Sn2GeSeTe2(010) [P2_1/m], 8.7 Å thick by SevenNet-0 (machine-learned potential) => E_surf 0.1 J/m²
ZrO2 [P42/nmc], (100) surface, 5.4 Å film by PBEsol => E_surf 1.8 J/m²; vs measured: ZrO2 (tetragonal, P42/nmc): mean surface energy 0.9 J/m² (nanostructure, surface enthalpy, nanocrystalline samples, area from XRD crystallite size, oxide melt solution calorimetry)
ordered Cd0.5Zn0.5O(11-20) [P3m1], 6.9 Å thick by RPBE (remark: doubtful: it includes the strain energy of another functional's geometry) => E_surf 0.5 J/m²
HfWO4(101) [P4/mmm], 11.5 Å thick by PET-OMat-S (machine-learned potential) => E_surf 1.1 J/m²
Al2GaAs3 [P3m1], (11-20) surface, 8.0 Å film by PBE (remark: doubtful: it includes the strain energy of another functional's geometry) => E_surf 0.7 J/m²
T′-La2CuO4(100) [I4/mmm], 5.9 Å thick by PBEsol => E_surf 1.1 J/m²
AlCu(10-11) [R-3m], 9.6 Å thick by MACE-MPA-0 (machine-learned potential) => E_surf 0.9 J/m²
TiTaNbC3(110) [I4mm], 8.9 Å thick by PET-MAD-S 1.6 (machine-learned potential) => E_surf 1.6 J/m²